First-principles data

We ran r2SCAN meta-GGA on tetragonal Fe4NbP2 (P42/mnm) and found that its imaginary part of the interband dielectric function at 3 eV is 16 and its imaginary part of the interband dielectric function at 5 eV is 9.3.

We ran r2SCAN+U on tetragonal MnO6Sr2Ti (P4/mmm) and found that its shortest Mn–O distance is 1.89 Å, its shortest Ti–O distance is 1.93 Å and its shortest Sr–O distance is 2.72 Å.

When Ag3GeO4 (P-43n) is calculated with r2SCAN meta-GGA, the real part of the dielectric function at 633 nm is 3.5 and the imaginary part of the dielectric function at 633 nm is 2.4.

When monoclinic K2NpSe4Sr (P2/m) is calculated with HSE06 hybrid DFT, the computed Eg^dir is 2.16 eV.

When 119Sn Mössbauer spectroscopy of monoclinic BaCu2S4Sn (C2) is calculated with r2SCAN meta-GGA, the δ(Sn) relative to CaSnO3 or SnO2 is 1.50 mm/s, the quadrupole splitting (QS) at the Sn site is -0.34 mm/s, the principal EFG component Vzz at the Sn site is 4.10 ×10²¹ V/m² and the EFG asymmetry (Sn) is 0.18.

We ran r2SCAN meta-GGA on CaAg(CO3)2 (C2/c) and found that its principal EFG component Vzz at the C site is 2.96 ×10²¹ V/m² and its EFG asymmetry (C) is 0.09.

We ran r2SCAN+U on Rb2K4Co2O5 (P42/mnm) and found that its largest local spin moment inside an integration sphere is 2.34 μB and its relative energy of the lowest-lying non-altermagnetic spin structure (lowest altermagnet taken as zero) is -52 meV per magnetic atom.

When orthorhombic Br4I2OsRb2 (Fmmm) is calculated with HSE06 hybrid DFT, the computed electronic band gap is 1.3 eV.